DFT results

Measurements on TiO2 (anatase, I41/amd) find a hole mass of 0.8 m_e. At the AM05 level, TiO₂ (space group P4₂/nmc) (remark: doubtful) shows a directionally averaged hole effective mass (harmonic mean) of 1.561 mₑ.
At the DFT (PBEsol) level, TiSi₂O₆ (space group C222) shows a directionally averaged hole effective mass (harmonic mean) of 2.117 mₑ.
According to DFT-LDA, LaLuTa₂O₈ (space group C2) (biaxially strained by -3.6% in the (100) plane) (remark: doubtful) has a directionally averaged hole effective mass (harmonic mean) of 1.976 mₑ.
According to DFT (PBEsol), Li₂CdSiO₄ (space group C2/m) (biaxially strained by -2.4% in the (001) plane) has a directionally averaged hole effective mass (harmonic mean) of 1.216 mₑ, an E(ε) − E(0) of 9.206 meV atom⁻¹ and an average in-plane stress (σ_xx + σ_yy)/2 (tensile > 0) of -6.265 GPa.